Computed values

Calculations on Cs2TlYF6 (Fm-3m) with r²SCAN yield a volume of 22.4 Å³/atom.